DFT results

## wurtzite AlN with 8.33% Ca and 8.33% Hf on the cation sublattice, (0001)-oriented film at -2% epitaxial strain, biaxial, one Al40Ca4Hf4N48 special quasirandom structure, uniform switching through the hexagonal layered (h-BN-type) phase
LDA results
remark: the same calculation in r2SCAN+rVV10 missed its lab check; real films switch at far lower fields
theoretical intrinsic coercivity from the steepest slope of the polarization-reversal path, forward: 38.7 MV/cm
intrinsic switching field from the maximum slope of the energy path, backward: 36.9 MV/cm

## In-Zn-O in the amorphous phase (In:Zn at. ratio 2:1), O atom (bonded to 4 In; 2.64 Å from the defect) at an O vacancy with one H 3.3 Å away (charge -1; as H on metal; the missing O was bonded to 3 In and 1 Zn; the metals nearest to the vacant site are In at 1.8 Å, In at 1.9 Å, In at 2.0 Å, In at 3.4 Å and In at 3.5 Å)
r2SCAN results
remark: not checked against measurements; a learned potential made the glass; metals trap two of the electrons, and in HSE06 such forms are almost never as stable as charge +1; without the cell's charged background, about 0.2 eV higher per unit of positive charge; with the core hole its sign may differ
O 1s BE shift (initial state only) vs. mean O BE of the defect-free film: 0.31 eV
O 1s binding energy shift without final-state effects, relative to the same atom in the absence of the defect: 0.06 eV

## single Ir-for-Co substitution 0.9 Å under the mixed Co–Si termination of CoSi(100)
rev-vdW-DF2 results
z(Ir) − z(top atoms of clean surface): -0.78 Å
Ir displacement from the ideal lattice site: 0.08 Å
Ir–Si NN distance: 2.41 Å
Ir–Co NN distance: 2.73 Å
Bader effective charge of Ir: -1.46 e
max. host atom displacement: 0.15 Å

## sodium chloride (210) surface (Fm-3m), slab thickness 16.3 Å, stepped cleavage surface, lateral cell dimensions 5.60 × 12.52 Å, Na at depth 0.16 Å from the uppermost atom
r2SCAN results
Bader charge: 0.89 e
closest Na-Cl contact: 2.681 Å

## zinc-blende ZnTe, hydrogen interstitial paired with a hydrogen interstitial, charge 0, nearly D2d symmetry, local vibrational mode: the 3rd highest of 4, mainly a rattling of the whole H2 molecule
RPBE at r2SCAN's lattice results
ω_harm (64-site cell, 1 k-point): 518 1/cm

## fluorinated m-HfO2(-111) at a coverage of 18.3 F atoms nm⁻², O atom (bonded to C; one of 5 alike) of intact adsorbed dicobalt hexacarbonyl tert-butylacetylene, 0.76 nm⁻² coverage
HSE06 ΔSCF on r2SCAN+rVV10 geometries results
remark: not checked against measurements; the surface is metastable, as it has a lower form; a bond of the surface opens; less sure, as electrons probably drifted into a level that the hole pulls down
core-level O 1s binding-energy shift (relative to O bonded to C in gaseous CCTBA): -0.06 eV

## amorphous SiOCN with 11% H (modelled as Si40O40N18C10H14), reaction Si-O + CH3OH → Si-OCH3 + H-O of one molecule with one Si-O bond, at one 1.6 Å bond picked as typical, with the attacked Si bonded to 3 O and 1 C, and the leaving O to 2 Si at an angle of 120° to the bond
PBE0-D3(BJ) on r2SCAN+rVV10 geometries results
remark: not checked against measurements; the glass is a bond-switching model
reactant complex energy with respect to the isolated molecule and the empty glass: -0.80 eV

## amorphous SiO2 with 4.1 OH per nm², Zn atom (bonded to 2 O of the surface) of the adsorbed product of the step O-H* + O-Zn(OH)* → (O)2Zn* + H2O (earlier: ZnMe2 binds at O-H and loses Me as CH4, then H2O replaces the grafted group's Me with OH, releasing CH4), coverage 0.69 per nm²
r2SCAN on r2SCAN+rVV10 geometries results
remark: one small patch, and a learned potential made the glass; the surface is metastable, as it has a lower form; the product may have lower forms
ground-state Bader charge of Zn: 1.32 e
atoms-in-molecules (AIM) charge on Zn with the core vacancy present and its charge counted: 1.95 e
screening electrons gained by the adsorbate with the core hole (Bader count, which overstates charge transfer): 0.37

## amorphous In-Ga-Zn oxide (In:Ga:Zn = 2:1:3), Zn atom (bonded to 4 O; 2.66 Å from the defect) at interstitial H (charge -1; as H on metal; nearest metals Zn at 1.7 Å, Zn at 1.7 Å, Zn at 2.6 Å, Zn at 2.7 Å and Zn at 3.0 Å)
r2SCAN results
remark: not checked against measurements; a learned potential made the glass; usually not the lowest form at this charge; includes a lasting rearrangement of the glass; without the cell's charged background, about 0.2 eV higher per unit of positive charge; with the core hole its sign may differ
Zn 1s BE shift (initial state only) vs. mean Zn BE of the defect-free film: -0.38 eV
Zn 1s binding energy shift without final-state effects, relative to the same atom in the absence of the defect: 0.09 eV

## amorphous In-Ga-Zn-O (In:Ga:Zn = 3:2:1), Zn atom (bonded to 3 O and 1 H; to 4 O without the defect; 1.66 Å from the defect) at an O vacancy holding one H (charge -1; as H on metal; the missing O was bonded to 1 In, 1 Ga and 2 Zn; nearest metals Ga at 1.8 Å, Zn at 1.8 Å, In at 2.4 Å, Zn at 2.4 Å and Ga at 2.6 Å)
r2SCAN results
remark: not checked against measurements; a learned potential made the glass; it may ionize in a larger cell; metals trap two of the electrons, and in HSE06 such forms are almost never as stable as charge +1; without the cell's charged background, about 0.2 eV higher per unit of positive charge; with the core hole its sign may differ
Zn 1s BE shift (initial state only) vs. mean Zn BE of the defect-free film: 0.07 eV
Zn 1s binding energy shift without final-state effects, relative to the same atom in the absence of the defect: 0.16 eV

## O interstitial defect in the vicinity of the monoclinic HfO2(001)/a-SiO2 interface, 6.3 Å into the monoclinic HfO2 from interface 1, bonded to 3 Hf + 1 O at charge +2, bonded to 3 Hf at charge -2
TASK results
remark: one site in one model; the defect moves or rebonds away from this site; its depth differs with its charge; the same calculation in HSE06 missed its lab check
thermodynamic transition level ε(0/-2) referenced to the valence band maximum of monoclinic HfO2: 1.56 eV

## one In-for-Al substitution 5.7 Å deep in NiAl(100) with Al termination
BEEF-vdW on rescaled rev-vdW-DF2 geometries results
remark: the same calculation in rev-vdW-DF2 missed its lab check on pure metals; the clean slab may be magnetic
substitution energy E_sub with InH3 gas minus 3/2 H2 as the In reservoir and solid Al as the Al reservoir: -0.31 eV